compound; case; functional; remark; C_Q(¹⁷O) [MHz]
InGaZnO4 (amorphous, low density, 5.53 g/cm³); "O atom (bonded to 1 In and 2 Ga; 3.45 Å from the defect) at an O vacancy (charge +2; the missing O was bonded to 2 In, 1 Ga and 1 Zn; nearest metals Ga at 2.2 Å, In at 2.3 Å, In at 2.6 Å, Zn at 3.7 Å and Zn at 3.7 Å)"; HSE06 on r2SCAN geometries; "such values missed their lab check; a learned potential made the glass; includes a lasting rearrangement of the glass"; 4.83